## InAl2N3 (No. 36)
r²SCAN results
a-axis lattice constant: 3.229 Å
lattice parameter b: 17.18 Å
unit-cell parameter c: 5.152 Å

## B5P3As2 (No. 44)
r²SCAN results
a-axis lattice constant: 3.277 Å
lattice parameter b: 16.39 Å
unit-cell parameter c: 4.631 Å

## hcp palladium (No. 194)
PBE results
a-axis lattice constant: 2.766 Å
unit-cell parameter c: 4.641 Å
volumetric mass density: 11.49 g/cc
mean nearest-neighbor separation: 2.766 Å
shortest interatomic contact: 2.766 Å
lab value: Pd (Fm-3m): density 12.02 g/cm³ (at STP)

## GaAl3 (No. 65)
PBEsol results
a-axis lattice constant: 5.645 Å
lattice parameter b: 8.101 Å
unit-cell parameter c: 2.867 Å

## Ba2MgInGe2 (No. 25)
PBEsol results
a-axis lattice constant: 4.608 Å
lattice parameter b: 4.951 Å
unit-cell parameter c: 7.967 Å

## Co9Cu5 (P3m1), Fe substituting for Co (site 9 of 9), 11.1% Fe
PBEsol results
a-axis lattice constant: 2.468 Å
unit-cell parameter c: 28.56 Å
mean dopant-site bond length (CN = 12): 2.507 Å
relative change in volume per atom: 0.408 %

## CuIn4 (No. 68)
PBEsol results
a-axis lattice constant: 6.125 Å
lattice parameter b: 11.89 Å
unit-cell parameter c: 6.154 Å
volumetric mass density: 7.747 g/cc
mean nearest-neighbor separation: 2.711 Å
shortest interatomic contact: 2.711 Å

## PtZnGa8 (No. 21)
PBE results
a-axis lattice constant: 5.711 Å
lattice parameter b: 11.54 Å
unit-cell parameter c: 5.675 Å
volumetric mass density: 7.265 g/cc
mean nearest-neighbor separation: 2.616 Å
shortest interatomic contact: 2.613 Å